{"formula": "LiWCl6", "sg": "P1", "xc": "r2SCAN+U+rVV10", "avg. Bader charge (Li) [e]": 0.91, "avg. Bader charge (W) [e]": 2.37, "avg. Bader charge (Cl) [e]": -0.55}
{"formula": "Li4NiPdO6", "sg": "C2", "xc": "r2SCAN+U", "avg. Bader charge (Li) [e]": 0.90, "avg. Bader charge (Ni) [e]": 1.53, "avg. Bader charge (Pd) [e]": 1.46, "avg. Bader charge (O) [e]": -1.10}
{"formula": "Ba8SrSb6", "sg": "R-3", "xc": "r2SCAN+rVV10", "avg. Bader charge (Ba) [e]": 1.25, "avg. Bader charge (Sr) [e]": 1.41, "avg. Bader charge (Sb) [e]": -1.91}
{"formula": "ScCo2BC", "sg": "Cmcm", "xc": "DFT (r2SCAN)", "avg. Bader charge (Sc) [e]": 1.73, "avg. Bader charge (Co) [e]": 0.06, "avg. Bader charge (B) [e]": -0.53, "avg. Bader charge (C) [e]": -1.32}
{"formula": "BaMnSiSe4", "sg": "P2_1/m", "xc": "r2SCAN+rVV10", "avg. Bader charge (Ba) [e]": 1.49, "avg. Bader charge (Mn) [e]": 1.18, "avg. Bader charge (Si) [e]": 2.24, "avg. Bader charge (Se) [e]": -1.23}
{"formula": "NiIrCuGa", "sg": "Pmmm", "xc": "DFT (r2SCAN)", "avg. Bader charge (Ni) [e]": 0.01, "avg. Bader charge (Ir) [e]": -0.82, "avg. Bader charge (Cu) [e]": 0.15, "avg. Bader charge (Ga) [e]": 0.65}
{"formula": "La2ThRe2N6", "sg": "I4/mmm", "xc": "DFT (r2SCAN)", "avg. Bader charge (La) [e]": 1.89, "avg. Bader charge (Th) [e]": 2.31, "avg. Bader charge (Re) [e]": 1.60, "avg. Bader charge (N) [e]": -1.55}
{"formula": "CeB4O6(OH)2Cl", "sg": "Cc", "xc": "r2SCAN+U", "avg. Bader charge (Ce) [e]": 2.30, "avg. Bader charge (H) [e]": 0.60, "avg. Bader charge (B) [e]": 2.44, "avg. Bader charge (O) [e]": -1.56, "avg. Bader charge (Cl) [e]": -0.73}
{"formula": "Ba2ZnGe3", "sg": "P6_3/mmc", "xc": "DFT (r2SCAN)", "avg. Bader charge (Ba) [e]": 1.24, "avg. Bader charge (Zn) [e]": -0.08, "avg. Bader charge (Ge) [e]": -0.80}
{"formula": "TaNbO4", "sg": "C2/m", "xc": "DFT (r2SCAN)", "avg. Bader charge (Ta) [e]": 2.91, "avg. Bader charge (Nb) [e]": 2.07, "avg. Bader charge (O) [e]": -1.25}
{"formula": "RbSeO2Cl", "sg": "P2_1/m", "xc": "DFT (r2SCAN)", "avg. Bader charge (Rb) [e]": 0.90, "avg. Bader charge (Se) [e]": 1.85, "avg. Bader charge (Cl) [e]": -0.59, "avg. Bader charge (O) [e]": -1.08}
{"formula": "NbPtGe", "sg": "Pnma", "xc": "DFT (r2SCAN)", "avg. Bader charge (Nb) [e]": 1.20, "avg. Bader charge (Pt) [e]": -1.10, "avg. Bader charge (Ge) [e]": -0.10}
{"formula": "ScNbRu2", "sg": "Pmma", "xc": "DFT (r2SCAN)", "avg. Bader charge (Sc) [e]": 1.52, "avg. Bader charge (Nb) [e]": 1.21, "avg. Bader charge (Ru) [e]": -1.37}
{"formula": "ScSeI", "sg": "Pmmn", "xc": "r2SCAN+rVV10", "avg. Bader charge (Sc) [e]": 1.80, "avg. Bader charge (Se) [e]": -1.21, "avg. Bader charge (I) [e]": -0.60}
{"formula": "Pd6Au2Si", "sg": "Amm2", "xc": "DFT (r2SCAN)", "avg. Bader charge (Pd) [e]": -0.14, "avg. Bader charge (Au) [e]": -0.18, "avg. Bader charge (Si) [e]": 1.22}
{"formula": "HfI2Br2", "sg": "P2/c", "xc": "r2SCAN+rVV10", "avg. Bader charge (Hf) [e]": 2.16, "avg. Bader charge (I) [e]": -0.53, "avg. Bader charge (Br) [e]": -0.55}
{"formula": "Hf2Be2Tl", "sg": "Cmmm", "xc": "DFT (r2SCAN)", "avg. Bader charge (Hf) [e]": 1.21, "avg. Bader charge (Be) [e]": 0.29, "avg. Bader charge (Tl) [e]": -1.43}
{"formula": "AgHgI3", "sg": "C2/m", "xc": "r2SCAN+rVV10", "avg. Bader charge (Ag) [e]": 0.38, "avg. Bader charge (Hg) [e]": 0.43, "avg. Bader charge (I) [e]": -0.27}
{"formula": "Ti4CrIr3", "sg": "P4/mmm", "xc": "DFT (r2SCAN)", "avg. Bader charge (Ti) [e]": 1.40, "avg. Bader charge (Cr) [e]": -0.75, "avg. Bader charge (Ir) [e]": -1.61}
{"formula": "Rh2MnGe", "sg": "P4/mmm", "xc": "DFT (r2SCAN)", "avg. Bader charge (Rh) [e]": -0.60, "avg. Bader charge (Mn) [e]": 0.90, "avg. Bader charge (Ge) [e]": 0.30}
{"formula": "Na3CeMn2Se6", "sg": "C2/m", "xc": "DFT (r2SCAN)", "avg. Bader charge (Na) [e]": 0.85, "avg. Bader charge (Ce) [e]": 1.86, "avg. Bader charge (Mn) [e]": 1.21, "avg. Bader charge (Se) [e]": -1.14}
{"formula": "Ba2(O2)F2", "sg": "P2_1/c", "xc": "DFT (r2SCAN)", "avg. Bader charge (Ba) [e]": 1.65, "avg. Bader charge (O) [e]": -0.80, "avg. Bader charge (F) [e]": -0.85}
{"formula": "SmCu2Sn2", "sg": "P4/nmm", "xc": "DFT (r2SCAN)", "avg. Bader charge (Sm) [e]": 1.55, "avg. Bader charge (Cu) [e]": -0.45, "avg. Bader charge (Sn) [e]": -0.33}
{"formula": "Ba3ScBi3", "sg": "Cmce", "xc": "r2SCAN+rVV10", "avg. Bader charge (Ba) [e]": 1.30, "avg. Bader charge (Sc) [e]": 1.44, "avg. Bader charge (Bi) [e]": -1.78}
{"formula": "Rb4Zr6BCl18", "sg": "C2/m", "xc": "r2SCAN+rVV10", "avg. Bader charge (Rb) [e]": 0.88, "avg. Bader charge (Zr) [e]": 1.98, "avg. Bader charge (B) [e]": -2.35, "avg. Bader charge (Cl) [e]": -0.72}
{"formula": "La3ZnGa3", "sg": "C2/m", "xc": "DFT (r2SCAN)", "avg. Bader charge (La) [e]": 1.27, "avg. Bader charge (Zn) [e]": -0.50, "avg. Bader charge (Ga) [e]": -1.11}
{"formula": "CsKNa2Li12Si4O16", "sg": "I4/m", "xc": "DFT (r2SCAN)", "avg. Bader charge (Cs) [e]": 0.84, "avg. Bader charge (K) [e]": 0.82, "avg. Bader charge (Na) [e]": 0.88, "avg. Bader charge (Li) [e]": 0.89, "avg. Bader charge (Si) [e]": 3.29, "avg. Bader charge (O) [e]": -1.71}
{"formula": "Sn6As2Te3Se", "sg": "C2/m", "xc": "r2SCAN+rVV10", "avg. Bader charge (Sn) [e]": 0.73, "avg. Bader charge (As) [e]": -0.80, "avg. Bader charge (Te) [e]": -0.63, "avg. Bader charge (Se) [e]": -0.87}
{"formula": "CaCo2SiAs", "sg": "I4mm", "xc": "DFT (r2SCAN)", "avg. Bader charge (Ca) [e]": 1.39, "avg. Bader charge (Co) [e]": -0.29, "avg. Bader charge (Si) [e]": 0.01, "avg. Bader charge (As) [e]": -0.82}
{"formula": "V3CoIr6", "sg": "P2_1/m", "xc": "DFT (r2SCAN)", "avg. Bader charge (V) [e]": 1.29, "avg. Bader charge (Co) [e]": 0.32, "avg. Bader charge (Ir) [e]": -0.70}
{"formula": "TlGaSiO4", "sg": "P6_3", "xc": "DFT (r2SCAN)", "avg. Bader charge (Tl) [e]": 0.81, "avg. Bader charge (Ga) [e]": 2.02, "avg. Bader charge (Si) [e]": 3.33, "avg. Bader charge (O) [e]": -1.54}
{"formula": "Ni9Ga2S2", "sg": "I-4m2", "xc": "DFT (r2SCAN)", "avg. Bader charge (Ni) [e]": 0.05, "avg. Bader charge (Ga) [e]": 0.45, "avg. Bader charge (S) [e]": -0.67}